With RPBE, we obtain for interstitial O at the Σ5 (210)[001] symmetric tilt grain boundary in fcc Cu (one O atom per 0.14 nm² of GB area, tension normal to the GB at 0 K, lateral lattice parameters fixed, 30-site bicrystal, minimum width 3.6 Å, GB spacing 12 Å) (remark: not checked against measurements; the boundary with O gave way in part first, so it may depend much on the loading steps) a change in the ideal tensile strength from the clean boundary's of -51.1 %.
Calculations on substitutional Cd at the Σ5(210)[001] symmetric tilt grain boundary in fcc Al (one Cd atom per 0.18 nm² of GB area, tension normal to the GB at 0 K, lateral lattice parameters fixed, 32-site bicrystal, minimum width 4.0 Å, GB spacing 15 Å) with r2SCAN (remark: not checked against measurements) yield a change in the ideal tensile strength from the clean boundary's of -26.1 %.
Calculations on the bcc W Σ3(111)[1-10] symmetric tilt grain boundary with interstitial P (one P atom per 0.17 nm² of GB area, tension normal to the GB at 0 K, lateral lattice parameters fixed, 30-site bicrystal, minimum width 4.5 Å, GB spacing 14 Å) with r2SCAN (remark: not checked against measurements; the boundary with P rearranged before its highest stress) yield a change in the ideal tensile strength from the clean boundary's of -51.4 %.